{"compound": "reaction RuO(dmpd)* → Ru(dmpd)* + O* on Ru(10-11)", "system": "dmpd: 2,4-dimethylpentadienyl", "method": "harmonic transition-state theory on r2SCAN+rVV10//rev-vdW-DF2", "remark": "the same calculation in rev-vdW-DF2 missed its lab check on barriers", "log10 k_fwd (s⁻¹) at 200 °C": 10.6, "log10 k_fwd (s⁻¹) at 300 °C": 11.0, "log10 k_fwd (s⁻¹) at 400 °C": 11.3, "common logarithm of the rate constant of the back reaction in s⁻¹ per site, at 300 °C and unit coverages": 6.0}
{"compound": "loss of one Si atom from adsorbed SiSiSi to the Mo(321) surface, leaving Si₂* and Si*", "method": "harmonic transition-state theory on optB88-vdW//rev-vdW-DF2", "remark": "the same calculation in rev-vdW-DF2 missed its lab check on barriers; an adsorbate's atoms are at most weakly bonded to each other", "log10 k_fwd (s⁻¹) at 200 °C": 9.2, "log10 k_fwd (s⁻¹) at 300 °C": 9.8, "log10 k_fwd (s⁻¹) at 400 °C": 10.2, "common logarithm of the rate constant of the back reaction in s⁻¹ per site, at 300 °C and unit coverages": 8.6}